Mg2AsN3 in Cmc21, no. 36 was studied in PET-MAD-S 1.6 (machine-learned potential), where its bulk modulus B equals 135 GPa. Within optB88-vdW, WTi2C3 in Cm (remark: doubtful: it includes the strain energy of another functional's geometry) is found to have an E_f of -0.29 eV/atom. VW3 in P4/mmm, no. 123 was studied in r²SCAN, where its cell volume per atom equals 15.2 Å³/atom. Within PBEsol, Zr4SnGe in Imma (remark: without LO-TO splitting) is found to have a highest Γ-point phonon frequency of 245 cm⁻¹. WAl in Pm-3m was studied in optB88-vdW (remark: doubtful: it includes the strain energy of another functional's geometry), where its E_f equals 0.37 eV/atom. FrScS2 in P63/mmc, no. 194 was studied in PET-MAD-S 1.6 (machine-learned potential), where its cell volume per atom equals 26.8 Å³/atom. Within HLE17, K2ThPbSeS3 in Pm, no. 6 is found to have a directionally averaged hole effective mass (harmonic mean) of 0.947 mₑ. Within WC, ZnNiSb in F-43m, no. 216 is found to have a density of states within about 0.2 eV of the Fermi energy of 0.380 states/eV per atom and a Fermi velocity averaged over the Fermi surface of 8.408 10⁵ m/s. Within TASK, I (iodine) in P2/c, no. 13 ((001) in-plane biaxial strain of +2%, no out-of-plane cell relaxation) is found to have a calculated E_gap of 1.23 eV. Experimentally, unstrained I (Cmce) has a band gap of 1.25 eV. Within r²SCAN, CaHfO3 (calcium hafnate) in Cmcm, no. 63 (remark: doubtful: two programs disagree under PBEsol) is found to have an E_f of -3.59 eV/atom. When CaHfO3 (Pnma) is measured, the formation enthalpy is -433 kcal/mol, or -3.755 eV/atom (298 K). Within PBEsol, K2HgSnSe4 in I-42m (at 1 GPa) is found to have a static dielectric constant ε0 of 11.6. Rb3KS2 in P-4m2, no. 115 was studied in r²SCAN (remark: without LO-TO splitting), where its highest Γ-point phonon frequency equals 183 cm⁻¹. Sc2In2AlN5 in R-3m, no. 166 (under 1.5 GPa pressure) was studied in HSE06, where its calculated lowest direct band-gap energy E_dir equals 3.033 eV. MgCd3F8 in Immm, no. 71 was studied in DD-RSH-CAM, where its calculated lowest direct band-gap energy E_dir equals 9.735 eV. Within optB88-vdW, In3GaNP2As in Pm, no. 6 (remark: doubtful: it includes the strain energy of another functional's geometry) is found to have an E_f of -0.14 eV/atom. Within r²SCAN, In2Ga3As4Sb in R3m, no. 160 ((0001)-plane biaxial strain: -2%) (remark: without LO-TO splitting) is found to have a highest Γ-point phonon frequency of 256 cm⁻¹. RuCu7 in P4/mmm, no. 123 was studied in PBEsol, where its cell volume per atom equals 11.7 Å³/atom. Nb2S5 in P21/m, no. 11 was studied in r2SCAN+D3(BJ), where its density equals 3.553 g/cm³, its mean nearest-neighbour distance equals 2.273 angstrom, its a equals 7.909 angstrom, its b equals 4.718 angstrom, its unit-cell edge length c equals 8.672 angstrom and its ∠(a, c) of the conventional cell equals 91.54 degrees. antiperovskite La3AlC was studied in HSE06 (remark: without LO-TO splitting), where its highest Γ-point phonon frequency equals 143 cm⁻¹. Zn4SSe3 in I-42m, no. 121 was studied in HSE06, where its calculated E_gap equals 2.62 eV. NbW4 in I4/m, no. 87 was studied in r²SCAN, where its lowest q = 0 optical phonon frequency ν_opt (minus sign if imaginary) equals 144.3 cm⁻¹. Within HSE06, Sc6Al2O in Fm-3m is found to have an E_f of -0.93 eV/atom. Within r²SCAN, rhombohedral LaAlO3 in R-3c (+2% uniaxial strain along [11-20]) (remark: without LO-TO splitting) is found to have a highest Γ-point phonon frequency of 757 cm⁻¹. Within r²SCAN, In3GaAl2Sb6 in P3m1, no. 156 is found to have an E_f of -0.22 eV/atom. Sc2SiTe in R-3m, no. 166 ((10-10)-plane biaxial strain: -1%) was studied in r²SCAN, where its lowest q = 0 optical phonon frequency ν_opt (minus sign if imaginary) equals 138.5 cm⁻¹. Cs2ZrCl6 (cesium zirconium chloride) in P-3m1, no. 164 (uniaxially strained by +0.5% along [1-100]) was studied in PET-OMAD-S (machine-learned potential), where its E(ε) − E(0) equals 0.056 meV/atom and its stress along the uniaxial loading direction (positive for tension) equals 0.119 GPa. Mg3Ti2 in R-3m, no. 166 (in the unit cell of Mg3Hf2) was studied in r²SCAN, where its density of states within about 0.2 eV of the Fermi energy equals 0.724 states/eV per atom. HfTiSe4 in P2/m (at 1 GPa) was studied in LDA, where its density of states within about 0.2 eV of the Fermi energy equals 0.245 states/eV per atom. Within LDA, rock-salt calcium oxide in Fm-3m, no. 225 ((110)-plane biaxial strain: +2%) is found to have an E(ε) − E(0) of 8.560 meV/atom and a mean in-plane stress σ∥ (positive = tensile) of 5.075 GPa. Within evGW@r2SCAN, Sc2PbSnO6 in R-3, no. 148 is found to have a calculated E_gap of 5.34 eV. Within r²SCAN, Mg2CdZnSe4 in P-4m2 (-2% biaxial strain in the (110) plane) is found to have an a of 4.196 angstrom, a unit-cell edge length c of 11.64 angstrom, a density of 4.396 g/cm³, a mean nearest-neighbour distance of 2.534 angstrom, a shortest Cd–neighbor distance in the first coordination shell of 2.631 angstrom and a first-shell Cd bond distance (max.) of 2.631 angstrom. YIn2AlN4 in Cmmm, no. 65 was studied in r²SCAN (remark: doubtful: two programs disagree under PBEsol), where its directionally averaged hole effective mass (harmonic mean) equals 0.466 mₑ.